Calculated properties

Σ3 (111)[11̄0] symmetric tilt CSL boundary in CsCl-type RhAl with Al substituted by Mg, substitutional at the most compressed Al site, one solute per 0.61 nm² / DFT-r2SCAN (remark: not checked against measurements) / segregation energy from a substitutional site in bulk RhAl (negative if bound) 0.10 eV